Calculated properties

Formula & Symmetry & System & Functional & Cell volume per atom [Å3/atom] \\
\hline
Ag$_3$Au$_3$O$_4$ & R-3m & +3.6% uniaxial strain along [0001] & MACE-MPA-0 (machine-learned potential) & 17.8 \\
CH$_4$N$_2$Se & P-42$_1$m & +1% biaxial strain in the (001) plane & rVV10 & 14.0 \\